formula; symmetry; method; result
NaTlO; Pmmn; r2SCAN+rVV10; "electron mass (along b) 0.35 m_e; electron mass (along a) 0.80 m_e; electron mass (along c) 1.7 m_e"
CaMnSn; P4/nmm, no. 129; r²SCAN; "electron mass (in the ab plane) 0.57 m_e; electron mass (along c) 0.84 m_e"
La2MnVO6; P21/c; r2SCAN+U; "electron mass (along b) 1.4 m_e; electron mass (at 27° from the normal to the ab plane) 1.5 m_e; electron mass (at 27° from a) 14 m_e"
Ni2ScGeO6; P1; r2SCAN+U; "electron mass (at 6° from c) 1.5 m_e; electron mass (at 7° from a) 11 m_e"
AuBiCl6K2; P1, no. 1; r2SCAN+rVV10; "electron mass (at 14° from a) 0.83 m_e; electron mass (at 17° from c) 2.0 m_e; electron mass (at 11° from the normal to the ac plane) 2.6 m_e"
MnH2I5; P1; r2SCAN+U+rVV10; "electron mass (at 19° from b) 0.58 m_e; electron mass (at 7° from c) 5.0 m_e"
Bi2Cs2InK; Ibam, no. 72; r2SCAN+rVV10; "electron mass (along c) 0.11 m_e; electron mass (along a) 0.12 m_e; electron mass (along b) 0.16 m_e"
C2H8Co3O10S2; P21/c; r2SCAN+rVV10; electron mass (along b) 13 m_e
O7P2V; Fdd2, no. 43; r2SCAN+U; electron mass (along c) 2.6 m_e
gadolinium sulfofluoride (GdSF); P4/nmm, no. 129; r²SCAN; "electron mass (in the ab plane) 0.36 m_e; electron mass (along c) 1.1 m_e"
Rb2LaUSe4; P2/m; r2SCAN+rVV10; "electron mass (at 2° from a) 0.51 m_e; electron mass (along b) 0.56 m_e; electron mass (at 2° from the normal to the ab plane) 1.0 m_e"
C13H8CuN4O6; P-1, no. 2; r2SCAN+rVV10; "electron mass (at 19° from b) 11 m_e; electron mass (at 2° from c) 34 m_e"
MgIn2Te4; P-42m; r2SCAN+rVV10; "electron mass (in the ab plane) 0.16 m_e; electron mass (along c) 0.21 m_e"
AcO8Rb3V2; P-3m1, no. 164; r²SCAN; "electron mass (in the ab plane) 1.6 m_e; electron mass (along c) 3.0 m_e"
CeCs3Pm2S6; C2/m, no. 12; r2SCAN+rVV10; "electron mass (along b) 0.53 m_e; electron mass (along a) 0.53 m_e; electron mass (normal to the ab plane) 0.62 m_e"
Br4Cl3Cr3S; P3m1, no. 156; r2SCAN+U+rVV10; "electron mass (in the ab plane) 1.3 m_e; electron mass (along c) 5.3 m_e"
LuSeF; Pnma; r²SCAN; "electron mass (along a) 0.68 m_e; electron mass (along b) 2.1 m_e; electron mass (along c) 22 m_e"
Ca4CrN4; Pnma; r²SCAN; "electron mass (along c) 4.2 m_e; electron mass (along a) 7.5 m_e; electron mass (along b) 10 m_e"
Na3O4Pa; Fmmm, no. 69; r²SCAN; "electron mass (along c) 12 m_e; electron mass (along a) 28 m_e"
Ga4InS7; Pmn21, no. 31; r2SCAN+rVV10; "electron mass (along a) 2.7 m_e; electron mass (along c) 3.9 m_e; electron mass (along b) 5.1 m_e"
CrCsO8W2; P-3m1, no. 164; r2SCAN+U; electron mass (in the ab plane) 2.2 m_e
Ca2CoNb2O8; C2/c; r2SCAN+U; "electron mass (at 28° from c) 4.2 m_e; electron mass (at 13° from [101]) 8.8 m_e; electron mass (along b) 20 m_e"
CdMg2O4Zn; I-42m, no. 121; r²SCAN; "electron mass (in the ab plane) 0.28 m_e; electron mass (along c) 0.30 m_e"
Cu2MgO8V2; C2/m, no. 12; r²SCAN; "electron mass (along b) 7.6 m_e; electron mass (along c) 12 m_e"